Calculated properties

When Zn4P5I (space group I-4, No. 82) is calculated with DFT-r2SCAN, the theoretical band gap is 1.88 eV. We ran DFT-r2SCAN on Tl2PdS2 (space group Pbam, No. 55) and found that its theoretical band gap is 0.16 eV. When (NF3)(BrF5) (space group Cm, No. 8) is calculated with r2SCAN+D4, the theoretical band gap is 4.22 eV. We ran DFT-PBE on KRh2In4 (space group P4/mmm) and found that its theoretical band gap is 0.00 eV. We ran DFT-HSE06 on LiCrS2 (space group I41/amd, No. 141) and found that its theoretical band gap is 1.11 eV. We ran DFT-r2SCAN on GeAsSe (space group Pnna, No. 52) and found that its theoretical band gap is 1.92 eV. We ran DD-RSH-CAM with spin-orbit coupling on CsH (space group P63/mmc) and found that its theoretical band gap is 4.46 eV. Experimentally, CsH (Fm-3m) has a band gap of 4.4 eV (at zero pressure). We ran r2SCAN+rVV10 on NaSH (sodium hydrosulfide) (space group Imm2, No. 44) and found that its theoretical band gap is 3.51 eV. We ran DFT-HSE06 on AuCrTeSe (space group R3m, No. 160) and found that its theoretical band gap is 0.68 eV. We ran r2SCAN+rVV10 on CsAsH2 (space group Cmcm, No. 63) and found that its theoretical band gap is 1.53 eV. When cubic sodium selenoantimonate (space group I-43m, No. 217) is calculated with G0W0 with spin-orbit coupling, the theoretical band gap is 2.48 eV. When Si2O(PO4)2 (space group P-1, No. 2) is calculated with DFT-HSE06, the theoretical band gap is 7.71 eV.